Calculated properties

formula, symmetry, case, functional, remark, result
IrSi, Pnma, "dissolved Hf, rich limits set by the pure elements or spontaneous vacancies, ignoring other compounds", r²SCAN, this method missed its lab check, "Q (V_Ir mechanism, equilibrium, Ir-rich, from the most stable site) 5.52 eV; equilibrium activation energy Q for diffusion via Ir vacancies in the Si-rich limit, measured from its lowest-energy site 2.81 eV"
"Sn(NMe2)4 adsorbed on hydroxylated bixbyite In2O3(111), with 3.4 bridging OH per nm²", -, "coverage 0.56 per nm², intact", r2SCAN+rVV10, a bond of the surface opens, Bader net charge on the adsorbed molecule or its fragments 0.11 e; vacuum level shift ΔE_vac due to adsorption -0.08 eV
hydroxylated monoclinic-HfO₂(1̄11) carrying 2.3 terminal and 2.3 bridging OH/nm², -, "recoil ejection of OH from the surface, whole OH group kicked along the outward surface normal, 2 O–Hf bonds to the surface, group's O atom 1.22 Å below the topmost atom, 1.31 nm² cell, 0 K", r2SCAN+rVV10 on r2SCAN geometries, not checked against measurements, energy to remove a neutral OH fragment to infinity without any relaxation 6.90 eV
amorphous Ga2O3, -, "Ga atom (with a share of the trapped electrons; neighbours O at 1.89, 1.92 and 2.08 Å; nearest metal Ga at 2.54 Å; 1.28 Å from the defect) at an O vacancy with one H 2.9 Å away (charge -1; as H on metal; the missing O was bonded to 3 Ga; the metals nearest to the vacant site are Ga at 1.3 Å, Ga at 1.6 Å, Ga at 2.6 Å, Ga at 3.5 Å and Ga at 3.5 Å)", r²SCAN, such values missed their lab check; a learned potential made the glass; metals trap two of the electrons, ⁷¹Ga QCC (C_Q) -33.3 MHz; ηQ 0.76
amorphous In-Ga oxide (In:Ga = 1:1), -, "O atom (neighbours Ga at 1.90 Å (which has 4 O), In at 2.05 Å (5 O), In at 2.16 Å (5 O); 2.36 Å from the defect) at interstitial H (charge -1; as H on metal; nearest metals Ga at 1.7 Å, In at 1.9 Å, Ga at 2.9 Å, Ga at 3.0 Å and In at 3.5 Å)", LAK on r2SCAN geometries, such values missed their lab check; a learned potential made the glass; usually not the lowest form at this charge, nuclear quadrupole coupling constant C_Q of ¹⁷O 4.17 MHz; ηQ 0.23
ordered Hf₀.₅Zr₀.₅O₂, Pc, "(La_Zr + V_O) complex, polar orthorhombic phase, Hf and Zr in alternate (001) planes, charge 0, spin 1/2, on the O site with 1 Hf and 2 Zr at a mean 2.11 Å, about C1 symmetry, nucleus: La with 7 O at 2.30 to 2.81 Å, part of the defect, 3.71 Å from the atom with the most spin", PBEsol on HSE06 geometries, -, spin-up minus spin-down electron count in the atom's Voronoi cell 0.192 electrons
aqueous [Ti(C2H5O7P2)(OH)(H2O)3]⁻, -, "octahedral, doublet, ligand bound by 2 phosphoryl O, protonated at alcohol O and phosphoryl O; ligand, in any protonation state: 1-hydroxyethane-1,1-diphosphonate", B3LYP-D4/C-PCM with no outer waters, -, highest normal-mode frequency (harmonic) 3842 cm⁻¹
the aqueous oxidation of the Ge-Si bond of Ge(SiH3)3-SiH3 (a cluster model of SiGe) by H2O2 with HF, -, "3 further explicit waters, etchant at 1 mol/L, its parts already together, multistep oxidation", ωB97M-V/SMD//B3LYP-D4, this method missed its lab check; the change with temperature is unreliable; ωB97M-V's barriers for Ge and SiGe are far above those from measured etch rates, Δ‡G at 80 °C (greatest increase from the reactants or any preceding local minimum) 128.6 kJ/mol; decadic logarithm of the Eyring–Polanyi rate per bond in s⁻¹ at 80 °C with the pre-formed etchant complex at 1 mol dm⁻³ -6.2
"monolayer of MoS2, then modified (S replaced by F: 2.9 per nm²)", -, "recoil ejection of MoF from the surface, kick along the outward normal to the group MoF as a whole with ligands that it shared with its neighbours, which has 5 Mo-S and 1 F-Mo bonds to the surface and whose Mo lies 1.53 Å below the highest atom, 1.40 nm² cell at 0 K", r²SCAN, -, mean Bader charge on the bonded S neighbors before the kick -0.56 e
amorphous In-Zn oxide (In:Zn = 5:1), -, "In atom (bonded to 6 O at 2.12 to 2.37 Å) (the higher in coupling of 2 such), defect-free, quenched sample 4", r²SCAN, "such values missed their lab check, which had only other elements; a learned potential made the glass", indium-115 quadrupolar coupling C_Q 82 MHz; ηQ 0.89
wurtzite aluminium nitride, P6₃mc, "(Ge_Al + Mg_Al) complex, charge +1, spin 1/2, about Cs symmetry, nucleus: Mg with 4 N at 1.99 to 2.20 Å, part of the defect, 2.2 Å from the atom with the most spin", DD-PBE0 on HSE06 geometries, -, ²⁵Mg NQCC 20.6 MHz; spin-up minus spin-down electron count in the atom's Voronoi cell 0.028 electrons
amorphous indium gallium zinc oxide with an atomic ratio of In:Ga:Zn = 1:2:1, -, "O atom (neighbours Ga at 1.82 Å (which has 4 O), Ga at 1.87 Å (4 O), In at 2.27 Å (6 O); 2.66 Å from the defect) at an O vacancy (charge +2; the missing O was bonded to 2 Ga and 1 Zn; nearest metals Ga at 2.5 Å, Zn at 2.7 Å, Ga at 2.7 Å, Ga at 2.9 Å and Ga at 3.1 Å)", LAK on r2SCAN geometries, such values missed their lab check; a learned potential made the glass, nuclear quadrupole coupling constant C_Q of ¹⁷O 4.84 MHz; ηQ 0.50
Al diffusion along the Σ5 (001) twist grain boundary in fcc Cu, -, -, RPBE, the same calculation in r2SCAN missed its lab check, total activation energy for diffusion along [310] 0.78 eV
rock-salt magnesium monoxide, -, "(Ti_Mg + V_Mg) complex, charge -1, spin 1/2, about Cs symmetry, nucleus: O with 5 Mg at 2.11 to 2.16 Å and 1 Ti at 2.14 Å, 2.14 Å from the atom with the most spin", r2SCAN on HSE06 geometries, -, oxygen-17 quadrupole coupling constant (QCC) -0.64 MHz; spin-up minus spin-down electron count in the atom's Voronoi cell 0.004 electrons
the reaction HCHO* → HCO* + H* on Ru(0001) precovered with 5.9 Cl per nm², -, 1.02 nm² cell, harmonic transition-state theory on optB88-vdW//rev-vdW-DF2, the same calculation in rev-vdW-DF2 missed its lab check on clean surfaces' barriers; any barrier to entering the layer is left out, "base-10 logarithm of the reaction probability per incident gas molecule at 300 °C, if not blocked by the layer 0.0"
CuCl₂(001) slab, -, "reaction Cu* + 2 Cl* + 2 H2O(g) → Cu vacancy + Cu(OH)2(g) + 2 HCl(g) at a top Cu atom (originally bonded to 4 Cl), surface unit cell of 1.67 nm²", RPBE//r2SCAN+rVV10, r2SCAN+rVV10 missed its lab check on which materials etch; a lower magnetic state may exist; a structure isn't fully relaxed; its electronic state is in doubt, ΔE_rxn per atom removed (overall reaction) 2.75 eV
"hydroxylated monoclinic ZrO2(-111), with 4.5 bridging OH per nm²", -, "C atom (bonded to 3 H and C; C-C 1.52 Å) of intact adsorbed GaEt3, coverage 0.75 per nm²", HSE06 ΔSCF on r2SCAN+rVV10 geometries, not checked against measurements; a bond of the surface opens, C 1s CLS (zero at C attached to 3 H and C in gas-phase Et3Ga) -0.94 eV
hydroxylated w-ZnO(0001) with a bridging OH coverage of 5.6 nm⁻², -, "surface Zn atom (bonded to 3 O, and to I of the adsorbate; 1.4 Å below the adsorbate-free surface's top heavy atom) beside the adsorbed product of the step O-H* + SnI4 → O-SnI3* + HI, adsorbed at a surface density of 0.92 × 10¹⁴ per cm²", r2SCAN ΔSCF on r2SCAN+rVV10 geometries, "its lab check passed, but had no case like this; the slab has an unscreened polarization field; the product may have lower forms", final-state component of the Zn 2p3/2 CLS (referenced to the substrate line) -0.17 eV
inverse spinel dizinc stannate, P4₁22, point defect Ni_Sn, r2SCAN with HSE06 band edges, a further charge may be stable; this method missed its lab check, lowest value of q among the stable charge states -2 e
the product complex of the gas-phase ligand exchange ZrCl4 + GeH4 → ZrHCl3 + GeH3Cl, -, singlet, r2SCAN-D4//ωB97X-D3(BJ), not checked against measurements, H − H(separated reactants) at 298 K 110.6 kJ/mol
Cl on O's site in amorphous In-Ga oxide (In:Ga = 3:1), -, "at an O site originally bonded to In at 2.15 Å, In at 2.16 Å, In at 2.17 Å, In at 2.21 Å", DD-PBE0, a learned potential made the glass; not checked against measurements; one site in one model; one of its charges may have a lower form; includes a lasting rearrangement of the glass, (+/-) charge transition level below the CBM -0.85 eV
diamond-structure Si (Fd-3m) in which Zn replaces 0.781% of the atoms (N_Zn = 3.9×10²⁰ cm⁻³), -, "without spin-orbit coupling, periodic arrangement of neutral dopant atoms, undoped bulk r2SCAN cell dimensions", r²SCAN, not checked against measurements; its carriers are neither clearly free nor bound; the valence band edge is ill-defined, shift of the lowest VBM sublevel (doped − undoped) -0.274 eV; lowest-sublevel spectral weight of the split valence band edge Ev 34 %; doping-induced shift of the second-lowest sublevel of the split valence band edge 0.240 eV; spectral weight of the second-lowest sublevel of the split valence band edge 65 %
sinoite (disilicon dinitride oxide), -, "(F_O + F_O) complex, charge -1, spin 1/2, about Cs symmetry, nucleus: F with 2 Si at 1.89 to 1.92 Å, part of the defect, 1.89 Å from the atom with the most spin", HSE, this charge is never the stable one; in a test radical the isotropic part was over 25% off the all-electron value, isotropic part of the fluorine-19 hyperfine coupling 447 MHz; anisotropic ¹⁹F hyperfine constant b (A∥ = a + 2b) 155 MHz
quartz (silicon(IV) oxide), P3₂21, "(V_O + V_O) complex, total magnetization (μB): 0 for q = +2, 1 for q = +1", DD-r2SCAN, "one charge is never the lowest (negative U); an unsure charge correction; the carrier changes its orbital on the way; such barriers missed their lab check, and real ones can be far lower", Marcus barrier for hole capture in charge state +1 1.68 eV